DFT results

amorphous phase of InGaZnO4 (270 K/ps quench), Ga atom (bonded to 4 O; 3.41 Å from the defect) at an O vacancy (charge 0; the missing O was bonded to 1 In, 1 Ga and 2 Zn; nearest metals Ga at 1.7 Å, In at 1.8 Å, Zn at 2.5 Å, Zn at 2.6 Å and Ga at 3.4 Å) / r2SCAN (remark: not checked against measurements; a learned potential made the glass; with the core hole its sign may differ) / initial-state Ga 1s binding-energy shift (relative to its element's mean in the defect-free film): 0.46 eV / initial-state Ga 1s binding-energy shift (relative to the same atom without the defect): -0.05 eV
a-SiO2 (4.1 Si-CH3/nm²), C atom (in a molecule with no bond to the surface; bonded to O and Co; one of 6 alike) of intact adsorbed dicobalt hexacarbonyl tert-butylacetylene, adsorbed at a surface density of 0.69 × 10¹⁴ per cm² / PBEsol ΔSCF on r2SCAN+rVV10 geometries (remark: its lab check passed, but had no case like this; one small patch, and a learned potential made the glass; less sure, as electrons probably drifted into a level that the hole pulls down) / core-level C 1s binding energy (from the vacuum level of the adsorbate-free surface, calibrated to one measured line): 292.29 eV